First-principles data

AlEt3 adsorbed on hydroxylated monoclinic ZrO2(-111), with 4.5 bridging OH per nm², molecular adsorption, coverage 0.75 nm⁻² by r2SCAN+rVV10 (remark: a bond of the surface opens) → d_min(C_ads-Zr_surf) 2.88 Å, d_min(Al_ads-O_surf) 1.87 Å, largest change in Al-C bond length on adsorption 0.064 Å, largest change in C-H bond length on adsorption 0.010 Å